Calculated properties

| Compound | Symmetry | Case | Method | Average transverse strain [%] |
|---|---|---|---|---|
| YGaAl$_2$N$_4$ | P3m1, no. 156 | under uniaxial strain of -2% in the [0001] direction | PBE | 0.560 |
| TaNbC | P3m1, no. 156 | under uniaxial strain of -3% in the [0001] direction | PBE | 0.718 |